According to HISS, KHBr2 in R-3m has an elastic Debye temperature of 90.93 K. According to PBEsol, BiSc5 in Cmmm has an elastic Debye temperature of 278.5 K. At the r2SCAN level, Ni2Co3AgTa2 in Cmmm shows an elastic Debye temperature of 424.6 K. According to PBEsol, Pd7Mn in R-3m has an elastic Debye temperature of 322.1 K. According to PBEsol, Nb7Ta2 in C2/m has an elastic Debye temperature of 249.9 K. At the PBEsol level, Al2CoIr2MnTi2 in P-4m2 shows an elastic Debye temperature of 475.8 K. According to r2SCAN, CuAgRh4 in Amm2 has an elastic Debye temperature of 330.0 K. According to PBEsol, Fe3As in Pm-3m has an elastic Debye temperature of 217.7 K. According to r2SCAN, MgLiBN2 in I-4m2 has an elastic Debye temperature of 536.2 K. According to PBEsol, AlCoLa2O6 in R-3 has an elastic Debye temperature of 441.3 K. At the PBEsol+D3 level, SnMgCl6 in R-3 shows an elastic Debye temperature of 305.2 K. According to PBEsol, Sn3NiCu2 in Cmmm has an elastic Debye temperature of 264.4 K. According to r2SCAN, TaVO4 in P2/c has an elastic Debye temperature of 507.5 K. According to PET-OMAD-S (machine-learned potential), AlIn5P4Sb2 in Cm has an elastic Debye temperature of 257.9 K. At the PBEsol level, Cu6TiY in Pmm2 shows an elastic Debye temperature of 313.9 K. At the PBEsol level, BaTaP2 in R-3m shows an elastic Debye temperature of 320.8 K. According to LDA, Ta2PbK2O7 in I4/mmm has an elastic Debye temperature of 394.5 K. According to PBEsol, YNi2TaO6 in R3 has an elastic Debye temperature of 431.1 K. At the PBEsol level, HgCd2S3 in Cc shows an elastic Debye temperature of 197.2 K. At the MEAM (force field) level, Ni3Fe2Co3 in Pm shows an elastic Debye temperature of 480.3 K. At the r2SCAN level, LuRbTe2 in P63/mmc shows an elastic Debye temperature of 179.5 K. At the r2SCAN level, PbGeAs2O8 in C2/m shows an elastic Debye temperature of 400.9 K. At the PBEsol level, Au2W in P6/mmm shows an elastic Debye temperature of 245.0 K. At the HSE06 level, Al2SSeTe in Cm (constrained to the Ga2SSeTe lattice) shows an elastic Debye temperature of 252.3 K.